First-principles data

Compound; Symmetry; Functional; Result
tetragonal Ga1 Mg5 Zn4; #123; r2SCAN; "average net Bader charge per Mg atom 1.54 e; average net Bader charge per Zn atom -1.54 e; average net Bader charge per Ga atom -1.55 e"
monoclinic C2H8CdN4O8Re2S2; #14; r2SCAN+rVV10; average net Bader charge per S atom -0.20 e
triclinic N1 O2 Sr1 W1; #1; r2SCAN; "average net Bader charge per Sr atom 1.61 e; average net Bader charge per W atom 2.57 e; average net Bader charge per O atom -1.33 e; average net Bader charge per N atom -1.51 e"
orthorhombic As2 Cs2 Sn1; #72; r2SCAN+rVV10; "average net Bader charge per Cs atom 0.74 e; average net Bader charge per Sn atom 0.70 e; average net Bader charge per As atom -1.09 e"